Calculated properties

MnCo2Tl3 (space group P4/mmm) / HISS / computed band-gap energy 0.00 eV
CaIn$_2$GeO$_6$ (space group R$\bar{3}$, #148) / GGA-PBEsol / electron band mass 0.32 mₑ